DFT results

1. (010)-oriented Sr2Ta2O7 surface (Cmcm): r²SCAN ionization potential 6.7 eV
2. (010)-oriented TeI3Cl surface (Pmn21): r2SCAN+rVV10 ionization potential 6.6 eV
3. (11-20)-oriented KOsF6 surface (R-3): r²SCAN ionization potential 7.7 eV
4. (0001)-oriented Y2SiCl2 surface (R-3m): r2SCAN+D4 ionization potential 4.4 eV